Calculated properties

Ca2FePtO6 (No. 12)
functional: r2SCAN+U
calculated band gap with spin-orbit coupling: 0.00 eV